Simulation summary

amorphous Sb44Te56
functional: r2SCAN with HSE06's shift
remark: a learned potential made the glass; this method failed a lab check: Tauc gap, between like materials
computed Eg (Tauc): 0.629 eV

glassy Te-Ge-Sb (37 at.% Ge and 14 at.% Sb, balance Te)
functional: r2SCAN with HSE06's shift
remark: a learned potential made the glass; this method failed a lab check: Tauc gap, between like materials
computed Eg (Tauc): 0.464 eV

glassy Sb-Te-Ge (40 at.% Te and 12 at.% Ge, balance Sb)
functional: r2SCAN with HSE06's shift
remark: a learned potential made the glass; this method failed a lab check: Tauc gap, between like materials
computed Eg (Tauc): 0.428 eV

amorphous Ge33In11Te56
functional: r2SCAN with HSE06's shift
remark: a learned potential made the glass; this method failed a lab check: Tauc gap, between like materials
computed Eg (Tauc): 0.456 eV

glassy Se-Te-As-S (30 at.% Te, 11 at.% As and 11 at.% S, balance Se)
functional: r2SCAN with HSE06's shift
computed Eg (Tauc): 1.252 eV
index of refraction (n) for 1550 nm light: 2.964

glassy Te-Ge-Sb-Si (24 at.% Ge, 24 at.% Sb and 21 at.% Si, balance Te)
functional: r2SCAN with HSE06's shift
remark: a learned potential made the glass; this method failed a lab check: Tauc gap, between like materials
computed Eg (Tauc): 0.549 eV

amorphous Ge38Sb28Te34
functional: r2SCAN with HSE06's shift
remark: a learned potential made the glass; this method failed a lab check: Tauc gap, between like materials
computed Eg (Tauc): 0.340 eV

amorphous In15Sb5Se80
functional: r2SCAN with HSE06's shift
computed Eg (Tauc): 1.453 eV

glassy Se-Sb (24 at.% Sb, balance Se)
functional: r2SCAN with HSE06's shift
computed Eg (Tauc): 1.504 eV
index of refraction (n) for 1550 nm light: 2.871